According to HSE06, Hf2Ta3Pt in R-3m, no. 166 (lattice parameters set to Hf2V3Pt values) has a density of states within about 0.2 eV of the Fermi level of 0.437 states/eV per atom.
At the DD-r2SCANH level, SiSSe in Ima2, no. 46 (under 4 GPa) shows a computed smallest direct gap of 3.926 eV.